At the r²SCAN level, CuGaSSe (I2_12_12_1, orthorhombic) (remark: without LO-TO splitting) shows a highest Γ-point phonon frequency of 333 cm-1. According to r2SCAN+U, CeF7Zr (P2_1, monoclinic) has a spontaneous polarization of 0.6 μC/cm2 and an upper-bound estimate of the polarization reversal barrier E_b of 2.3 meV atom⁻¹. According to r²SCAN, K2SiO2(NH2)2 (P21/c) has a K root mean square displacement (1D RMSD) at 298 K of 0.135 Å, a Si root mean square displacement (1D RMSD) at 298 K of 0.103 Å, an O root mean square displacement (1D RMSD) at 298 K of 0.134 Å, a N root mean square displacement (1D RMSD) at 298 K of 0.131 Å and a H root mean square displacement (1D RMSD) at 298 K of 0.187 Å. At the r2SCAN+rVV10 level, CuHg2AlSe4 (I-4) (remark: without LO-TO splitting) shows a highest Γ-point phonon frequency of 357 cm-1.